Simulation summary

SCAN+rVV10 gives the (100) CdHg2STe2 surface (Imm2) (film thickness 11.2 Å) a calculated band gap of 0.51 eV.

HSE gives Sn_W in WO3 (P-42_1m) (1-in-8 replacement) (remark: doubtful: the moment doesn't fit the electron count, so bands are partly filled on this k-mesh) a calculated widest gap near the Fermi level of 2.527 eV, a calculated gap between filled and empty levels of 0.000 eV, a net spin moment of the cell of 1 μB and a largest spin moment on one atom of 0.280 μB. In experiments on undoped WO3 (phase not stated), the band gap is 2.8 eV (orthorhombic).

r²SCAN predicts that the (10-10) surface of Co5Al (P-62m) (11.2 Å film) has a surface energy of 2.56 J/m2.

GGA-PBEsol gives V_Al^0 (site 1 of 2) in montebrasite (LiHAlPO5) (periodic cell with 36 atoms) a net spin moment of the cell of 3 μB.

SOGGA predicts that V_S^0 (site 5 of 5) in Mg2Pb2SnS5 (R3m) (30-site supercell, all Δμ = 0 relative to the elemental phases) (remark: doubtful: it includes the strain energy of another functional's geometry) has a formation energy of 2.65 eV.

HSE gives the (001) surface of Ca2WO5 (C2) (5.4 Å film) a mean distance to the nearest neighbour of 1.945 Å, a distance between the film's outermost nuclei of 3.256 Å and a shortest distance between two atoms of 1.781 Å.

PET-OMat-S (machine-learned potential) predicts that Fe2Co2PtNi (P-3m1) has a shear modulus (Hill average) of 65.63 GPa, a Young's modulus (Hill average) of 176.2 GPa, an elastic constant C11 of 336.9 GPa, an elastic constant C12 of 132.9 GPa, an elastic constant C13 of 89.85 GPa and an elastic constant C33 of 379.2 GPa.

r2SCAN+D3(BJ) gives BiAs5Sb2Se4Te8 (Pm) a calculated band gap of 0.28 eV.